With r²SCAN, we obtain for BeSiP2 [Pca2_1, no. 29] an electronic permittivity of 8.78, a lowest optical vibration at Γ of 110 cm⁻¹, a highest vibration at Γ, with the longitudinal shift of 613 cm⁻¹ and a mean frequency of the polar vibrations of 462 cm⁻¹.

With r²SCAN, we obtain for MnZn3 [P6_3/mmc, no. 194] a density of 7.46 g/cm³, an energy above competing phases of -17 meV/atom, a cohesive energy of 2.01 eV/atom and a states at Fermi level of 0.39 per eV per atom.